Calculated properties

YPtP (yttrium platinum phosphide) [P6$_3$/mmc] was studied in r²SCAN, where its ΔE$_f$ equals -1.51 eV/atom.